DFT results

Q: What does DFT-PBEsol give for the (010) surface plane of monoclinic hafnia (#14) (5.2 Å thick film)?
A: The surface energy per unit area is 2.69 J/m².

Task: estimate the EAM (force field) result for the (001) surface plane of face-centered cubic gold (8.2 Å thick film).
Answer: surface energy per unit area 1.28 J/m²
In the lab, Au (Fm-3m) shows a mean surface energy of 1.35 J/m² (solid-vapor interface).

Q: What does DFT-PBE give for the (100) surface plane of orthorhombic SnGe (#69) (11.0 Å thick film)?
A: The surface energy per unit area is 0.37 J/m².

Q: What does DFT-PBE give for the (010) surface plane of orthorhombic PbSn₃O₈ (#65) (3.5 Å thick film)?
A: The surface energy per unit area is 1.15 J/m².

Q: What does PET-MAD-S 1.6 (machine-learned potential) give for the (112̄0) surface plane of rhombohedral WSiC₂ (#160) (4.7 Å thick film)?
A: The surface energy per unit area is 2.35 J/m².

Q: What does PET-OMat-S (machine-learned potential) give for the (112̄0) surface plane of wurtzite zinc telluride (#186) (4.3 Å thick film)?
A: The surface energy per unit area is 0.17 J/m².
In experiments on ZnTe (F-43m), the surface energy is 0.56 J/m² ((110) face, fracture energy, fracture experiments).

Task: estimate the PW91 result for the (001) surface plane of cubic silicon disulfide (#205) (8.5 Å thick film) (remark: doubtful: it includes the strain energy of another functional's geometry).
Answer: surface energy per unit area -1.18 J/m²

Q: What does PET-OMat-S (machine-learned potential) give for the (112̄0) surface plane of rhombohedral CdZnO₂ (#160) (5.0 Å thick film)?
A: The surface energy per unit area is 0.70 J/m².

Q: What does MACE-MPA-0 (machine-learned potential) give for the (010) surface of NiCu4Al5 (Cm) (6.1 Å film)?
A: The surface energy per unit area is 1.31 J/m².

Task: estimate the SevenNet-l3i5+D3(BJ) (machine-learned potential) result for the (001) surface plane of rocksalt potassium fluoride (10.8 Å thick film).
Answer: surface energy per unit area 0.34 J/m²

Q: What does DFT-PBEsol give for the (110) surface plane of half-Heusler ScNiSb (14.9 Å thick film)?
A: The surface energy per unit area is 1.60 J/m².

Q: What does PET-OMAD-S (machine-learned potential) give for the (100) surface plane of orthorhombic NbW (#65) (8.1 Å thick film)?
A: The surface energy per unit area is 3.31 J/m².

Q: What does DFT-PBE give for the (100) surface of LaCoSi (P4/nmm) (6.1 Å film)?
A: The surface energy per unit area is 1.18 J/m².

Q: What does MEAM (force field) give for the (110) surface plane of L10 iron platinum (#123) (11.4 Å thick film)?
A: The surface energy per unit area is 2.76 J/m².

Task: estimate the PET-OMAD-S (machine-learned potential) result for the (11-20) surface of TlGaPAs (P3m1) (8.2 Å film).
Answer: surface energy per unit area 0.37 J/m²

Q: What does DFT-PBEsol give for the (101̄0) surface plane of rhombohedral CdCoO₂ (#166) (4.4 Å thick film)?
A: The surface energy per unit area is 0.85 J/m².

Q: What does DFT-PBEsol give for the (11-20) surface of ZrMoN2 (P-6m2) (7.3 Å film)?
A: The surface energy per unit area is 2.34 J/m².

Q: What does PET-MAD-S 1.6 (machine-learned potential) give for the (100) surface plane of β-bismuth trifluoride (9.8 Å thick film)?
A: The surface energy per unit area is 0.56 J/m².

Q: What does PET-OMat-S (machine-learned potential) give for the (100) surface plane of tetragonal GaAl₂As₃ (#119) (10.0 Å thick film)?
A: The surface energy per unit area is 0.67 J/m².

Q: What does DFT-PBE give for the (100) surface plane of tetragonal Ni₂MnGa (#139) (3.8 Å thick film)?
A: The surface energy per unit area is 1.73 J/m².

Q: What does PET-OMat-S (machine-learned potential) give for the (001) surface plane of tetragonal Hf₂TiCN₂ (#139) (6.9 Å thick film)?
A: The surface energy per unit area is 0.79 J/m².

Q: What does DFT-PBE give for the (110) surface of LiI (Fm-3m) (6.4 Å film)?
A: The surface energy per unit area is 0.21 J/m².

Task: estimate the MACE-MPA-0 (machine-learned potential) result for the (001) surface plane of rutile-type silica (5.4 Å thick film).
Answer: surface energy per unit area 0.68 J/m²
In experiments on SiO2 (phase not stated), the mean surface energy is 0.307 J/m² (silica).

Task: estimate the DFT (LDA) result for the (100) surface plane of orthorhombic PbCdTe₂ (#31) (9.1 Å thick film) (remark: doubtful: it includes the strain energy of another functional's geometry).
Answer: surface energy per unit area 0.40 J/m²

Q: What does DFT-r2SCAN give for the (112̄0) surface plane of trigonal K₂PtC₂ (#164) (12.7 Å thick film)?
A: The surface energy per unit area is 0.46 J/m².

Task: estimate the DFT (LDA) result for the (100) surface of TiSiGe (Fdd2) (3.7 Å film).
Answer: surface energy per unit area 2.02 J/m²

Task: estimate the PBE+D3(BJ) result for the (112̄0) surface plane of rhombohedral Cd₅S₃SeTe (#160) (4.2 Å thick film) (remark: doubtful: it includes the strain energy of another functional's geometry).
Answer: surface energy per unit area 0.40 J/m²

Task: estimate the DFT-PBE result for the (11-20) surface of InGaAlAs3 (P3m1) (8.3 Å film).
Answer: surface energy per unit area 0.52 J/m²

Task: estimate the DFT-PBE result for the (110) surface plane of CsCl-type MgRh (6.5 Å thick film) (remark: doubtful: it includes the strain energy of another functional's geometry).
Answer: surface energy per unit area 1.55 J/m²

Task: estimate the DFT-PBEsol result for the (001) surface plane of orthorhombic Au₄Ag (#71) (7.4 Å thick film) (remark: doubtful: it includes the strain energy of another functional's geometry).
Answer: surface energy per unit area 1.20 J/m²

Q: What does DFT-PBE give for the (100) surface plane of orthorhombic PtPdGeSi (#31) (3.6 Å thick film)?
A: The surface energy per unit area is 0.89 J/m².

Q: What does DFT-PBE give for the (100) surface of SnPb2Ge3 (I-4m2) (4.5 Å film)?
A: The surface energy per unit area is 0.44 J/m².